DFT results

Compound  Symmetry  Case  Theory  Remark  Result  measured
ordered Sn$_{0.5}$Ge$_{0.5}$  Pmma  [100]–[010] shear strain: +2.25%  r²SCAN  -  strain-induced change in total energy 1.138 meV per atom; shear component of the stress tensor 0.557 GPa  -
PtCoSi$_{4}$  R$\bar{3}$m  -  PET-OMat-S (machine-learned potential)  without LO-TO splitting  highest phonon wavenumber at q = 0 (without LO–TO splitting) 376 cm⁻¹  -
BiSbSTe$_{2}$  -  isolated sheet, isotropic in-plane strain of +0.5%  revPBE  doubtful: the k-points may have missed a band edge, or a crossing of bands  computed band-gap energy 0.8 eV  -
cubic Cs$_{3}$Sb  -  at 0.5 GPa  GGA-PBE  -  average electron effective mass 0.39 m₀  -
ZrTi3O8  P2  -0.8% uniaxial strain along [001]  GFN1-xTB (tight binding)  doubtful  average electron effective mass 4.70 m₀  -
15R-SiC  R3m  -1.2% (0001) biaxial strain  LDA  -  harmonic mean of the directional hole effective masses 0.753 m₀  unstrained SiC (6H, P63mc): hole mass 1 m_e (single overall value)
fluorite-type SiO$_{2}$  -  -  LDA  -  E$_{form}$ -2.1 eV per atom  SiO2 (alpha, P3121): formation enthalpy -910.94 kJ/mol, or -3.1471 eV/atom (298 K)
TaNb3Se8  P2/m  -1.5% uniaxial strain along [100]  GGA-PBE  -  mean density of states in a window of roughly ±0.4 eV centred on E$_{F}$ 0.648 states/eV per atom  -